BaMnPF (1 0 0) surface (space group P4/nmm, no. 129), slab thickness = 7.9 Å
functional: r2SCAN meta-GGA
⟨dNN⟩: 2.458 Å
film thickness (nucleus to nucleus): 6.482 Å
minimum atomic pair distance r_min: 2.302 Å

BeTlCl3 (space group C2/m), (110) surface, 20.4 Å film
functional: HSE06 hybrid DFT
⟨dNN⟩: 2.238 Å
film thickness (nucleus to nucleus): 19.17 Å
minimum atomic pair distance r_min: 1.945 Å

ZrSn2S2Se4 (space group Cm, no. 8), two-dimensional (2D) nanosheet, N = 2 layers
functional: HSE06+D3
⟨dNN⟩: 2.615 Å
thickness t measured between outermost atomic centres: 9.620 Å
average layer spacing d_avg: 6.350 Å

MoPd2Au2 (space group P-3m1), (10-10) surface, 7.2 Å film
functional: r2SCAN meta-GGA
⟨dNN⟩: 2.690 Å
film thickness (nucleus to nucleus): 6.358 Å
minimum atomic pair distance r_min: 2.570 Å

Ta2Ge (space group I4/mcm), (101) surface, 10.0 Å film
functional: r2SCAN meta-GGA
⟨dNN⟩: 2.600 Å
film thickness (nucleus to nucleus): 8.721 Å
minimum atomic pair distance r_min: 2.544 Å

intermetallic CaLa2Ir (11-20) surface (space group R-3m, no. 166), slab thickness = 6.2 Å
functional: DFT (PBEsol)
⟨dNN⟩: 2.982 Å
film thickness (nucleus to nucleus): 4.128 Å
minimum atomic pair distance r_min: 2.682 Å

intermetallic Mg4Au3Cu (11-20) surface (space group R-3m, no. 166), slab thickness = 6.8 Å
functional: r2SCAN meta-GGA
⟨dNN⟩: 2.716 Å
film thickness (nucleus to nucleus): 4.632 Å
minimum atomic pair distance r_min: 2.637 Å

lanthanum copper oxide (La2Cu2O5) (space group Pbam, no. 55), (0 1 0)-oriented surface, slab thickness = 5.2 Å
functional: r2SCAN meta-GGA
⟨dNN⟩: 2.000 Å
film thickness (nucleus to nucleus): 4.137 Å
minimum atomic pair distance r_min: 1.891 Å

Li2TeF6 (11-20) surface (space group P-31m, no. 162), slab thickness = 10.1 Å
functional: DFT (PBEsol)
⟨dNN⟩: 1.882 Å
film thickness (nucleus to nucleus): 9.957 Å
minimum atomic pair distance r_min: 1.695 Å

sodium selenide (NaSe) (space group P6_3/mmc, no. 194), (11-20)-oriented surface, slab thickness = 9.3 Å
functional: HSE06 hybrid DFT
⟨dNN⟩: 2.657 Å
film thickness (nucleus to nucleus): 6.836 Å
minimum atomic pair distance r_min: 2.425 Å

intermetallic In8Sn (1 1 0) surface (space group I4/mmm, no. 139), slab thickness = 6.8 Å
functional: r2SCAN meta-GGA
⟨dNN⟩: 3.185 Å
film thickness (nucleus to nucleus): 4.585 Å
minimum atomic pair distance r_min: 3.136 Å

zirconium nickel silicide (Zr2NiSi2) (space group C2/m, no. 12), (0 1 0)-oriented surface, slab thickness = 7.7 Å
functional: r2SCAN meta-GGA
⟨dNN⟩: 2.455 Å
film thickness (nucleus to nucleus): 6.082 Å
minimum atomic pair distance r_min: 2.213 Å

CdS (space group R3m), (11-20) surface, 8.2 Å film
functional: HSE06 hybrid DFT
⟨dNN⟩: 2.480 Å
film thickness (nucleus to nucleus): 6.589 Å
minimum atomic pair distance r_min: 2.450 Å

intermetallic Ti4Ru5Sn (1 1 0) surface (space group P4/mmm, no. 123), slab thickness = 6.5 Å
functional: r2SCAN meta-GGA
⟨dNN⟩: 2.578 Å
film thickness (nucleus to nucleus): 5.374 Å
minimum atomic pair distance r_min: 2.535 Å

intermetallic LaPdIn2, thin (001)-oriented layer, ~11 Å thick, outermost In replaced by Cd
functional: DFT (PBEsol)
⟨dNN⟩: 2.849 Å
thickness t measured between outermost atomic centres: 10.30 Å
substituent–host NN distance in the slab: 2.842 Å

intermetallic MnRh2Ga (1 1 0) surface (space group Fm-3m, no. 225), slab thickness = 8.4 Å
functional: r2SCAN meta-GGA
⟨dNN⟩: 2.567 Å
film thickness (nucleus to nucleus): 6.545 Å
minimum atomic pair distance r_min: 2.522 Å

intermetallic Sc4Zr5 (1 1 0) surface (space group I4/mmm, no. 139), slab thickness = 6.7 Å
functional: r2SCAN meta-GGA
⟨dNN⟩: 3.047 Å
film thickness (nucleus to nucleus): 4.364 Å
minimum atomic pair distance r_min: 2.990 Å

In2PAs (0 1 0) surface (space group Cm, no. 8), slab thickness = 10.6 Å
functional: HSE06 hybrid DFT
⟨dNN⟩: 2.560 Å
film thickness (nucleus to nucleus): 9.084 Å
minimum atomic pair distance r_min: 2.511 Å

hafnium nitride (Hf2N) (space group Pnnm, no. 58), (0 1 0)-oriented surface, slab thickness = 8.2 Å
functional: r2SCAN meta-GGA
⟨dNN⟩: 2.180 Å
film thickness (nucleus to nucleus): 6.992 Å
minimum atomic pair distance r_min: 2.078 Å

NpCuPO (space group P4/nmm), (100) surface, 7.4 Å film
functional: DFT (PBEsol)
⟨dNN⟩: 2.214 Å
film thickness (nucleus to nucleus): 5.824 Å
minimum atomic pair distance r_min: 2.120 Å

vanadium selenide (V5Se4) (space group I4/m, no. 87), (1 0 1)-oriented surface, slab thickness = 12.3 Å
functional: r2SCAN meta-GGA
remark: doubtful: the cells may differ in a second way, such as a distortion that only some of them made, so their differences needn't come from the stated change
⟨dNN⟩: 2.463 Å
film thickness (nucleus to nucleus): 11.53 Å

VMo2 (space group I4/mmm), (001) surface, 9.2 Å film
functional: r2SCAN meta-GGA
⟨dNN⟩: 2.599 Å
film thickness (nucleus to nucleus): 7.370 Å
minimum atomic pair distance r_min: 2.565 Å

vanadium chromium iron silicide (VCrFeSi) (space group F-43m, no. 216), (1 1 0)-oriented surface, slab thickness = 8.0 Å
functional: DFT (PBEsol)
⟨dNN⟩: 2.377 Å
film thickness (nucleus to nucleus): 6.158 Å
minimum atomic pair distance r_min: 2.328 Å

FeAl (space group Imma), (001) surface, 12.3 Å film
functional: r2SCAN meta-GGA
⟨dNN⟩: 2.470 Å
film thickness (nucleus to nucleus): 10.40 Å
minimum atomic pair distance r_min: 2.377 Å

zirconium indium telluride (ZrInTe) (space group I4/mmm, no. 139), (1 0 0)-oriented surface, slab thickness = 8.0 Å
functional: r2SCAN meta-GGA
⟨dNN⟩: 2.965 Å
film thickness (nucleus to nucleus): 8.400 Å
minimum atomic pair distance r_min: 2.875 Å

titanium iron arsenide (Ti4Fe2As3), thin (010)-oriented layer, ~11 Å slab cut parallel to {10-10} of the hexagonal parent structure, with Hf occupying the outermost Ti sites
functional: DFT (PBEsol)
⟨dNN⟩: 2.481 Å
thickness t measured between outermost atomic centres: 10.14 Å
substituent–host NN distance in the slab: 2.770 Å

Pd8As2P (1 0 0) surface (space group C2/m, no. 12), slab thickness = 13.5 Å
functional: r2SCAN meta-GGA
⟨dNN⟩: 2.413 Å
film thickness (nucleus to nucleus): 12.23 Å
minimum atomic pair distance r_min: 2.223 Å

intermetallic Ni2AuIn2 (1 0 0) surface (space group P4/mbm, no. 127), slab thickness = 10.3 Å
functional: r2SCAN meta-GGA
⟨dNN⟩: 2.563 Å
film thickness (nucleus to nucleus): 8.971 Å
minimum atomic pair distance r_min: 2.411 Å

MoTe2 (space group P63mc), sheet, 1 layer
functional: r2SCAN+rVV10
⟨dNN⟩: 2.719 Å
thickness t measured between outermost atomic centres: 3.588 Å
lattice parameter a: 3.539 Å

intermetallic YbIn3, thin (111)-oriented layer, ~8 Å thick, outermost In replaced by Ga
functional: DFT (PBEsol)
⟨dNN⟩: 2.974 Å

TaW4Ir5 (space group P4/mmm), (110) surface, 3.9 Å film
functional: r2SCAN meta-GGA
⟨dNN⟩: 2.557 Å
film thickness (nucleus to nucleus): 2.466 Å
minimum atomic pair distance r_min: 2.517 Å

intermetallic TiFeCuAl (1 1 0) surface (space group F-43m, no. 216), slab thickness = 8.3 Å
functional: DFT (PBEsol)
remark: doubtful
⟨dNN⟩: 2.465 Å
film thickness (nucleus to nucleus): 6.254 Å
minimum atomic pair distance r_min: 2.385 Å